{"formula": "tetragonal NbO2 (101) with a fcc Al (111) overlayer", "xc": "r²SCAN+rVV10 with HSE06 band edges", "remark": "this method failed a lab check: a barrier's change between two metals on one substrate", "ΦBn [eV]": 0.366, "ΦBp [eV]": 1.15}
{"formula": "cubic SiGe (110) with an α-Ga (001) overlayer", "xc": "r²SCAN+rVV10 with HSE06 band edges", "remark": "this method failed a lab check: a barrier's change between two metals on one substrate", "ΦBn [eV]": 0.905, "ΦBp [eV]": 0.103}